Simulation summary

BeGa2Te4 (#82) / DFT-r2SCAN / ΔHf -0.4 eV/atom
YLuBiO2 (#65), (1,1) superlattice / DFT-r2SCAN / ΔHf -2.9 eV/atom
MnSeTe, sheet, bilayer, 180° twist, Se on top of Se / mTASK / magnetic moment 1.0 Bohr magnetons per atom
CoNi3Se4 (#215) / rVV10 / magnetic moment 0.2 Bohr magnetons per atom
ordered In0.5Ga0.5Se, sheet, 2L, parallel orientation, Se eclipsing Se / r²SCAN+D3(BJ) (remark: doubtful) / ionization energy 5.7 eV
ordered Cs0.5K0.5NbN2 (#216) / DD-RSH-CAM / calculated Eg 2.9 eV
MgAlY6C2 (P4/mmm), 1 + 1 superlattice / DFT-PBEsol / θD from elastic constants 401.9 K
Hg3ZnSe2Te2 (P3m1) / DFT-r2SCAN / calculated Eg 0.0 eV